NiOs3Al4 [Im-3m] / WC (remark: doubtful: it includes the strain energy of another functional's geometry) / energy of mixing from OsAl and NiAl in the Pm-3m structure: -5.799 meV/atom